Calculated properties

B2 NiAl (Pm-3m), Sc substituting for Ni, 1 in 16; MACE-MPA-0 (machine-learned potential); energy of substitution: 2.10 eV
stannite Cu2HgSiTe4 (I-42m, No. 121), chlorine dopant on a tellurium site (ClTe), 1 of 16 replaced; r2SCAN+rVV10; energy of substitution: 0.22 eV
orthorhombic NbPtB (Cmcm, No. 63), carbon dopant on a boron site (CB), 1 of 10 replaced; r2SCAN+D3(BJ); energy of substitution: 1.72 eV
hexagonal calcium iridate (P6_322, No. 182), platinum dopant on an iridium site (PtIr), 1 of 6 replaced; DFT-LDA (remark: doubtful: it includes the strain energy of another functional's geometry); energy of substitution: 0.92 eV
rhombohedral Al6C3N2 (R-3m, No. 166), manganese dopant on an aluminum site (MnAl) (next to 1 C and 3 N), 1 of 24 replaced; DFT (PBEsol); energy of substitution: 2.63 eV
BaIr2B2 (I4/mmm), C substituting for B, 1 in 10; DFT (PBEsol); energy of substitution: 1.65 eV
triclinic ordered GaAs0.5Sb0.5 (P1, No. 1), indium dopant on a gallium site (InGa) (site 8 of 8), 1 of 16 replaced; DFT-LDA (remark: doubtful: it includes the strain energy of another functional's geometry); energy of substitution: 0.31 eV
tetragonal lead titanate (P4mm, No. 99), arsenic dopant on an oxygen site (AsO) (1-fold site), 1 of 18 replaced; MACE-MPA-0 (machine-learned potential); energy of substitution: 5.70 eV
D019 WIr3 (P6_3/mmc, No. 194), ruthenium dopant on a tungsten site (RuW), 1 of 6 replaced; WC (remark: doubtful: it includes the strain energy of another functional's geometry); energy of substitution: 1.66 eV
In3PAs2 (P21), Mg substituting for In (site 2 of 3), 1 in 12; r2SCAN+D3(BJ)-ATM+SOC (remark: doubtful: it includes the strain energy of another functional's geometry); energy of substitution: 0.09 eV
orthorhombic LaFeSi2 (Cmcm, No. 63), aluminum dopant on a silicon site (AlSi) (5-fold site), 1 of 16 replaced; PET-OMAD-S (machine-learned potential); energy of substitution: 1.20 eV
L10 manganese aluminum, antimony dopant on a manganese site (SbMn), 1 of 16 replaced; HSE06 hybrid DFT (remark: doubtful); energy of substitution: 1.38 eV
tetragonal La2Au4Al3Si (P-4m2, No. 115), palladium dopant on a gold site (PdAu) (site 1 of 3), 1 of 16 replaced; r2SCAN meta-GGA; energy of substitution: -0.25 eV
rhombohedral Ti2InS (R-3m, No. 166), hafnium dopant on a titanium site (HfTi), 1 of 14 replaced; PET-OMat-S (machine-learned potential); energy of substitution: 0.11 eV
In4Te2SeS (R3m), Al substituting for In (site 1 of 4), 1 in 16; HSE06+D3(BJ) (remark: doubtful: it includes the strain energy of another functional's geometry); energy of substitution: -0.17 eV
orthorhombic Zr3Ni4Si4 (Immm, No. 71), titanium dopant on a zirconium site (TiZr) (12-fold site), 1 of 9 replaced; HSE06 hybrid DFT; energy of substitution: 0.49 eV